{"compound": "CaBiAsO6", "space_group": "P312", "method": "HSE06 hybrid DFT", "V/N [Å³/atom]": 13}
{"compound": "Mg3MnO4", "space_group": "Cmmm", "method": "r2SCAN meta-GGA", "remark": "not the ground state", "largest local spin magnetic moment μ_spin [μB]": 4.357}
{"compound": "Au4Cu", "space_group": "I4/mmm", "method": "r2SCAN meta-GGA", "E_form [eV atom⁻¹]": 0.0}
{"compound": "titanium monosulphide", "space_group": "P-6m2", "system": "4 GPa", "method": "GFN1-xTB (tight binding)", "density of states N(E) averaged over approximately EF ± 0.2 eV [states/eV per atom]": 1.777, "average electron speed at the Fermi level [10⁵ m/s]": 0.652}